Simulation summary

formula & system & method & remark & result \\
\hline
bare c-TaN(100) (distorted) & reaction Hf(OiPr)4 → C12H27HfO4* + H* (by C-H scission, with the H going to the surface's N; Hf(OiPr)4 = tetraisopropoxohafnium), 1.54 nm² supercell & RPBE//r2SCAN+rVV10 & not checked against measurements; a structure isn't fully relaxed; its electronic state is in doubt; the ideal slab's distortion is peculiar to this cell & ΔE, separated reactants → adsorbed products 0.49 eV \\
bare Ge(100), with buckled dimers (p(2×2)) & reaction Ge2H6 → GeH3* + GeH3*, 1.28 nm² cell & optB88-vdW//r2SCAN+rVV10 & not checked against measurements & ΔE, separated reactants → adsorbed products -1.71 eV \\
2×1 reconstruction of Si(100) with one OH and one H coadsorbed on each dimer and OH at the same end of every dimer in a row & reaction O-H* + Hf(MeCp)2Me(OMe) → O-Hf(MeCp)2Me* + MeOH (Hf(MeCp)2Me(OMe) = methoxo(methyl)bis(methylcyclopentadienyl)hafnium), 1.18 nm² supercell & rev-vdW-DF2//r2SCAN+rVV10 & not checked against measurements & ΔE, separated reactants → adsorbed products -1.12 eV; E(separated products) − E(separated reactants) -0.44 eV; ΔE_des (gaseous product) 0.68 eV \\
amorphous WO3 with 4.1 OH per nm² (a model of tungsten's native oxide), carrying the product of O-H* + Ru(tmm)(CO)3 → O-Ru(CO)3(tmm·H)* & reaction Ru(CO)3(tmm·H)* + H2 → Ru(CO)2(tmm·H)(H2)* + CO, 1.46 nm² supercell & r2SCAN+rVV10 & not checked against measurements; one patch of a glass that a learned potential made & E(separated products) − E(separated reactants) 1.55 eV \\
clean Cu(110) & reaction RuO4 → RuO3* + O*, 1.08 nm² supercell & RPBE//r2SCAN+rVV10 & not checked against measurements & ΔE, separated reactants → adsorbed products, annealed surface -2.12 eV \\
amorphous HfO₂ with 6.7 OH/nm² & reaction [C5H7O2]* + HfCpCl3 → Cl* + [C5H7O2]Hf(C5H5)Cl2* (HfCpCl3 = trichloro(cyclopentadienyl)hafnium) at a full inhibitor layer of acetylacetone (enol) (bound by Hacac + OH* → C5H7O2* + H2O; 3.3 per nm²), 1.19 nm² supercell & ωB97M-V//r2SCAN+rVV10 & not checked against measurements; in the adsorbed product the ligand only bridges to the surface; one patch of a glass that a learned potential made & ΔE, separated reactants → adsorbed products -0.39 eV \\
amorphous InGaZnO₄ with 6.9 OH/nm² & reaction RuCp2 → Ru(C5H5)* + C5H5* (RuCp2 = bis(cyclopentadienyl)ruthenium), 1.16 nm² supercell & HSE06-D3(BJ)//r2SCAN+rVV10 & not checked against measurements; one patch of a glass that a learned potential made; other bonds change too; the slab has a lower form & ΔE, separated reactants → adsorbed products 1.16 eV \\
amorphous Si3N4 with 4.3 NH2 and 4.3 NH per nm² & reaction [C6H5O]* + Ru(tmm)(CO)3 → [C6H5O]Ru(tmm)(CO)2* + CO (Ru(tmm)(CO)3 = tricarbonyl(trimethylenemethane)ruthenium) at a full inhibitor layer of phenol (bound by phenol → C6H5O* + H*; 1.7 per nm²), 1.16 nm² cell & ωB97M-V//r2SCAN+rVV10 & not checked against measurements; a product has no bond to the surface, and might desorb; its edge-sharing tetrahedra may be unusually reactive; one patch of a glass that a learned potential made; the slab has a lower form & ΔE, separated reactants → adsorbed products 0.62 eV; E(separated products) − E(separated reactants) 0.82 eV \\
clean Ir(111) & reaction RuCp2 → C10H9Ru* + H* (by C-H scission; RuCp2 = bis(cyclopentadienyl)ruthenium), 1.02 nm² supercell & optB88-vdW//r2SCAN+rVV10 & not checked against measurements & ΔE, separated reactants → adsorbed products, annealed surface -1.80 eV \\
amorphous RuO₂ film on Ru(0001) bearing 3.8 OH/nm² (model of the native oxide on Ru) & reaction C2H3O2* + H2O → AcOH + OH* at a full inhibitor layer of acetic acid (bound by AcOH + OH* → C2H3O2* + H2O; 3.8 per nm²), 1.57 nm² supercell & optB88-vdW//r2SCAN+rVV10 & r2SCAN+rVV10 missed its lab check on layers' densities and losses; its electronic state is in doubt; one patch of a glass that a learned potential made & net reaction energy with reactants and products at infinite separation and the surface annealed 0.73 eV \\
wz-CoO(0001) with 5.7 bridging OH nm⁻², as a model of the native oxide on cobalt & reaction RuCpEt(CO)2 → Ru(C5H5)Et(CO)* + CO (RuCpEt(CO)2 = dicarbonyl(cyclopentadienyl)(ethyl)ruthenium), 1.40 nm² supercell & optB88-vdW//r2SCAN+rVV10 & not checked against measurements; other bonds change too; this method nearly closes the oxide's gap & E(separated products) − E(separated reactants) 0.78 eV; ΔE_des (gaseous product) 0.70 eV \\
amorphous Ta₂O₅ (4.7 OH·nm⁻²) following chemisorption of Ru(chd)(CO)₃ as Ru(chd)(CO)₂* + CO & reaction Ru(chd)(CO)2* + H2 → Ru(chd)(CO)(H2)* + CO, 1.27 nm² supercell & rev-vdW-DF2//r2SCAN+rVV10 & not checked against measurements; one patch of a glass that a learned potential made; the precursor's own reaction is doubtful; the slab has a lower form & ΔE, separated reactants → adsorbed products 1.18 eV; E(separated products) − E(separated reactants) 1.50 eV; ΔE_des (gaseous product) 0.32 eV \\
(0001)-oriented 4H-SiC whose topmost Si atoms each carry one OH & reaction O-H* + Mo(PhEt)2 → O-Mo(PhEt)(PhEt·H)* (Mo(PhEt)2 = bis(ethylbenzene)molybdenum), 0.98 nm² supercell & rev-vdW-DF2//r2SCAN+rVV10 & not checked against measurements; on the hexagonally stacked one of this polytype's two terraces; the path runs on past a lower product & ΔE, separated reactants → adsorbed products 1.35 eV \\
AlN(0001) with every outermost Al atom capped by NH₂ or NH₃ in a 3:1 ratio, after MoOCl₄ reacts at N-H* to give N-MoOCl₃* and HCl & reaction MoOCl3* + H2 → MoHOCl2* + HCl, 1.00 nm² supercell & HSE06-D3(BJ)//r2SCAN+rVV10 & not checked against measurements; the polar slab has an unscreened field; the precursor's own reaction is doubtful & ΔE, separated reactants → adsorbed products 0.31 eV; E(separated products) − E(separated reactants) 0.71 eV; ΔE_des (gaseous product) 0.40 eV \\
Cl-covered Si₀.₅Ge₀.₅(100)-(2×1) in which both atoms of every dimer carry one Cl each & reaction GeCl4 → GeCl3* + Cl* (opening one of the surface's Si-Ge bonds), 1.22 nm² supercell & r2SCAN+rVV10 & not checked against measurements; one random arrangement of the alloy & ΔE, separated reactants → adsorbed products 0.75 eV \\
amorphous SiO₂ with 4.1 OH/nm² & reaction O-H* + LaCp3 → O-La(C5H5)2* + CpH (LaCp3 = tris(cyclopentadienyl)lanthanum) at a full inhibitor layer of (dimethylamino)trimethylsilane (bound by SiMe3(NMe2) + H* → SiC3H9* + C2H7N; 2.8 per nm²), 1.45 nm² supercell & HSE06-D3(BJ)//r2SCAN+rVV10 & not checked against measurements; one patch of a glass that a learned potential made; the slab has a lower form & E(separated products) − E(separated reactants) 0.66 eV \\
bare NiSi(010), in the setting Pnma, whose b is the shortest axis & reaction [C4H9S]* + Ru(tmm)(CO)3 → [C4H9S]Ru(tmm)(CO)2* + CO (Ru(tmm)(CO)3 = tricarbonyl(trimethylenemethane)ruthenium) at a full inhibitor layer of butanethiol (bound by BuSH → C4H9S* + H*; 4.4 per nm²), less one molecule per cell,, 1.13 nm² cell & r2SCAN+rVV10 & not checked against measurements; a spectator ligand has slipped on or left its metal; other bonds change too; the reference layer relaxed to a lower form; the slab has a lower form & ΔE, separated reactants → adsorbed products 0.99 eV; E(separated products) − E(separated reactants) 2.82 eV \\
clean W(110) & reaction AlMe3 → C3H8Al* + H* (by C-H scission; AlMe3 = trimethylaluminium) at a full inhibitor layer of butanethiol (bound by BuSH → C4H9S* + ½ H2; 6.1 per nm²), less one molecule per cell,, 1.48 nm² supercell & optB88-vdW//r2SCAN+rVV10 & not checked against measurements; other bonds change too; the inhibitors move aside, over an unknown barrier; the reference layer relaxed to a lower form & ΔE, separated reactants → adsorbed products -1.05 eV \\
pristine (100) surface of TiN & reaction [C4H9S]* + WOCl4 → Cl* + [C4H9S]WOCl3 at a full inhibitor layer of butanethiol (bound by BuSH → C4H9S* + ½ H2; 5.6 per nm²), 1.78 nm² supercell & r2SCAN+rVV10 & not checked against measurements; other bonds change too; the reference layer relaxed to a lower form & E(separated products) − E(separated reactants) 0.71 eV \\
amorphous Al₂O₃ surface with an OH density of 7.2 nm⁻² and chemisorbed O-Ru(C₆H₆)(chd·H)* formed when Ru(C₆H₆)(chd) reacts at O-H* with H transferred to the chd ligand & reaction Ru(C6H6)(chd·H)* + H2 → RuH(C6H6)* + chd·H2, 1.11 nm² supercell & ωB97M-V//r2SCAN+rVV10 & not checked against measurements; one patch of a glass that a learned potential made; the slab has a lower form & ΔE, separated reactants → adsorbed products 0.52 eV; E(separated products) − E(separated reactants) 1.31 eV; ΔE_des (gaseous product) 0.80 eV \\
clean Pt(111) & reaction Ru(tmm)(CO)3 → C7H5O3Ru* + H* (by C-H scission; Ru(tmm)(CO)3 = tricarbonyl(trimethylenemethane)ruthenium) at a full inhibitor layer of acetic acid (bound by AcOH → C2H3O2* + ½ H2; 7.2 per nm²), less one molecule per cell,, 1.67 nm² supercell & r2SCAN+rVV10 & not checked against measurements & ΔE, separated reactants → adsorbed products 1.09 eV \\
hydroxylated wurtzite ZnO(0001), with 5.6 bridging OH per nm² & reaction Ru(tmm)(CO)3 → RuC7H6O3* (in which the surface's O-H bond parts; Ru(tmm)(CO)3 = tricarbonyl(trimethylenemethane)ruthenium) at a full inhibitor layer of (dimethylamino)trimethylsilane (bound by SiMe3(NMe2) + H* → SiC3H9* + C2H7N; 2.8 per nm²), less one molecule per cell,, 1.44 nm² cell & ωB97M-V//r2SCAN+rVV10 & not checked against measurements; other bonds change too; the polar slab has an unscreened field & ΔE, separated reactants → adsorbed products -1.04 eV \\
clean Mo(110) & reaction MoCl5 → MoCl5* (between the inhibitors) at a full inhibitor layer of hexanethiol (bound by HexSH → C6H13S* + ½ H2; 5.9 per nm²), less one molecule per cell,, 1.54 nm² supercell & rev-vdW-DF2//r2SCAN+rVV10 & not checked against measurements; its electronic state is in doubt; the inhibitors move aside, over an unknown barrier; the reference layer relaxed to a lower form & ΔE, separated reactants → adsorbed products -3.80 eV \\
Ru(0001) with a (2×2) overlayer of 0.25 ML O in hcp hollow sites & reaction HfCp(NMe2)3 → C11H22HfN3* + H* (by C-H scission, on the surface's metal atoms; HfCp(NMe2)3 = (cyclopentadienyl)tris(dimethylamido)hafnium), 1.01 nm² supercell & rev-vdW-DF2//r2SCAN+rVV10 & not checked against measurements & ΔE, separated reactants → adsorbed products, annealed surface -1.91 eV \\